formula	symmetry	method	result
SnTe₃ (tin telluride)	P4/mmm	r2SCAN+rVV10	plasma frequency for light polarized along a 7.91 eV; plasma frequency ω_p along b 7.91 eV; plasma frequency for light polarized along c 8.12 eV; maximum directional plasma frequency ω_p,max 8.12 eV
Ca₄Cu₃H₄NiO₂₀V₄	P1̄	HSE06	calculated minimum vertical gap between the valence and conduction bands 3.46 eV
O₅Si₂Tl₂(100) surface	Fm3̄m	r²SCAN	surface energy σ 0.2 J/m^2
Li₂CuVS₄ (lithium copper vanadium sulfide)	P4̄2m	r²SCAN	G-modulus 10 GPa; Young's modulus 25 GPa